CsCl-type MnHg (Pm3̄m)
functional: r²SCAN
remark: not the ground state; without LO-TO splitting
highest optical phonon frequency at Γ: 137 1/cm

WAlN₂ (Pmm2)
functional: RPBE
enthalpy of formation: -0.4 eV/atom

Y2TaNbO8 (Immm)
functional: MACE-MPA-0 (machine-learned potential)
lowest optical phonon frequency at Γ (imaginary shown as negative): -171.6 1/cm

Ga2B2N3As (Pmm2), at 2 GPa
functional: LDA
cell volume per atom: 13 A^3/atom